{"formula": "Sr7Mn6O19", "sg": "C2/m", "xc": "r²SCAN", "bulk modulus [GPa]": 119}
{"formula": "Sr6UO8", "sg": "Fm-3m", "xc": "r²SCAN", "volume [Å³ per atom]": 18}
{"formula": "Re4As5S4", "sg": "F-43m", "xc": "r²SCAN+rVV10", "volume [Å³ per atom]": 19}
{"formula": "LiPbCoO4", "sg": "Imma", "xc": "r²SCAN+U", "volume [Å³ per atom]": 12}
{"formula": "ScAsTe", "sg": "Pnma", "xc": "HSE06", "net magnetic moment [μB per atom]": 0.0}
{"formula": "Ti3O", "sg": "P-31c", "xc": "r²SCAN+rVV10", "net magnetic moment [μB per atom]": 0.0}
{"formula": "TiNb3O6", "sg": "R-3", "xc": "a search for hops corrected in HSE06 (with a learned potential, which alone relaxed some or all structures)", "remark": "here with no correction for the supercell's size", "migration barrier for O by vacancies along the easiest path, by HSE06 [eV]": 1.79}
{"formula": "CrMo31O48", "sg": "R3", "xc": "r²SCAN+U", "formation energy [eV per atom]": -1.9}
{"formula": "ScAl2B6", "sg": "P6/mmm", "case": "(10-11) surface", "xc": "r²SCAN", "work function [eV]": 4.2}
{"formula": "Li2Cu3Si", "sg": "R-3m", "xc": "r²SCAN", "shear modulus [GPa]": 47, "Young's modulus [GPa]": 119}
{"formula": "TiSn7O16", "sg": "Immm", "case": "Au_i center", "xc": "the study of a defect (r²SCAN, against HSE06's band edges)", "defect's formation energy in mid-gap, under the growth that favours it [eV]": 4.77, "mid-gap cost of interstitial Au from its element [eV]": 4.77}
{"formula": "Zr2NiAs2", "sg": "P63/mmc", "case": "(10-13) surface, no spin", "xc": "r²SCAN+rVV10", "surface energy [J/m²]": 1.8}
{"formula": "NaSbTe2", "sg": "R-3m", "xc": "r²SCAN+rVV10", "density [g/cm³]": 5.36, "energy above competing phases [meV/atom]": -30, "cohesive energy [eV/atom]": 2.77, "measured": "NaSbTe2 (cubic, Fm-3m): density 5.24 g/cm³ (X-ray density, metastable, quenched)"}
{"formula": "Ca3Cu2Sn2P4", "sg": "P-3m1", "xc": "HSE06", "computed least direct gap [eV]": 0.96, "computed band gap with spin-orbit coupling [eV]": 0.23}
{"formula": "Re3Ni", "sg": "Pmmn", "xc": "r²SCAN+rVV10", "density [g/cm³]": 18.98, "energy above competing phases [meV/atom]": 25, "cohesive energy [eV/atom]": 7.32, "states at Fermi level [per eV per atom]": 0.45}
{"formula": "V2IrC", "sg": "P63/mmc", "xc": "r²SCAN", "bulk modulus [GPa]": 293}
{"formula": "4H-BaRuO3 (10-12) surface", "xc": "r²SCAN", "work function [eV]": 4.1}
{"formula": "Pb2Bi2Se5", "sg": "P-3m1", "xc": "r²SCAN+rVV10", "volume [Å³ per atom]": 29}
{"formula": "Pr2PbO", "sg": "P4/nmm", "xc": "vdW-DF-cx", "remark": "4f moments left out", "net magnetic moment [μB per atom]": 0.0}
{"formula": "CsPrHgTe3", "sg": "Cmcm", "xc": "r²SCAN+rVV10", "bulk modulus [GPa]": 21}
{"formula": "Sc2TiO5", "sg": "Cmcm", "xc": "r²SCAN+U", "shear modulus [GPa]": 70, "Young's modulus [GPa]": 185}
{"formula": "Th3Ni3Sb4 (110) surface", "sg": "I-43d", "xc": "RPBE", "remark": "relaxed again to a volume 9% larger than its try's", "adsorption energy of C by RPBE [eV]": 2.35}
{"formula": "delta′-NbN", "xc": "r²SCAN", "density [g/cm³]": 8.33, "energy above competing phases [meV/atom]": 27, "cohesive energy [eV/atom]": 6.92, "states at Fermi level [per eV per atom]": 0.17, "measured": "NbN (fcc, Fm-3m): density 8.4 g/cm³ (298 K); NbN (phase not stated): cohesive energy 7.51 eV per atom"}
{"formula": "Tl2HgSnTe4 (110) surface", "sg": "I-42m", "xc": "the study of adsorption in HSE06 (starting from r²SCAN+rVV10's structures)", "adsorption energy of CO by HSE06 [eV]": -0.03}
{"formula": "La2NiBi", "sg": "Pnma", "xc": "r²SCAN", "largest atomic moment [μB]": 0.07, "magnetisation [T]": 0.00, "size of the spin polarisation at Fermi level [%]": 0.00}
{"formula": "AcAu4Zn6", "sg": "P-6m2", "xc": "RPBE", "adsorption energy of Cl less that of OH by RPBE [eV]": -0.631}
{"formula": "CaZrP2", "sg": "R-3m", "xc": "HSE06", "energy of the cheapest swap of two unlike atoms [eV]": 1.19}
{"formula": "La3Ru8B6 (110) surface", "sg": "Fmmm", "xc": "r²SCAN", "work function [eV]": 4.2}
{"formula": "B2 MgO", "xc": "r²SCAN+rVV10", "computed band gap [eV]": 3.5, "measured": "MgO (Fm-3m): band gap 7.77 eV"}
{"formula": "Li8Nb2O9", "sg": "P-1", "xc": "r²SCAN", "formation energy [eV per atom]": -2.5}
{"formula": "Ag16Al15BTe8Se24", "sg": "P1", "xc": "HSEsol", "computed band gap with spin-orbit coupling [eV]": 2.02, "density [g/cm³]": 5.26, "energy above competing phases [meV/atom]": 29}
{"formula": "NaV3O7", "sg": "P1", "xc": "r²SCANh", "computed band gap [eV]": 1.8}